DFT results

(100)-oriented orthorhombic LaO₃Yb surface (Pnma), 9.0 Å thick film | DFT-r2SCAN | WF 4.8 eV
Ti4C2GeSn (P-6m2), (11-20) surface, 4.7 Å film | r2SCAN+rVV10 | WF 3.4 eV
(010)-oriented Ba₃Ga₂Ge₂ surface (Immm), 5.0 Å thick film | HSEsol | WF 2.2 eV
AgHfSc, (001)-cut slab, ~12 Å slab cut parallel to {001} of the tetragonal parent structure, with Li occupying the outermost Sc sites | DFT (LDA) | WF 3.2 eV
(100)-oriented IrRu₃ surface (Imm2), 5.4 Å thick film | DFT-PBEsol | WF 4.7 eV
Mo3Ru2Ni (P-6m2), (11-20) surface, 8.2 Å film | r2SCAN+rVV10 | WF 4.2 eV
(010)-oriented AgBa₆Mg₅ surface (Cmmm), 9.0 Å thick film | HISS | WF 2.6 eV
(010)-oriented AlAu₄ surface (Cmmm), 14.6 Å thick film | r2SCAN+SOC | WF 5.1 eV
(010)-oriented Ca₃Ga₄Ni₂ surface (C2/m), 4.3 Å thick film | DFT (LDA) | WF 3.0 eV
(101)-oriented IrNiSn₄ surface (P4/mmm), 3.6 Å thick film | vdW-DF-C09 | WF 4.1 eV
(110)-oriented Ru₃Sc₄Si surface (P4/mmm), 9.1 Å thick film | DFT-PBEsol | WF 4.2 eV
(100)-oriented NbTa₃V surface (C2/m), 19.8 Å thick film | DFT (LDA) | WF 3.6 eV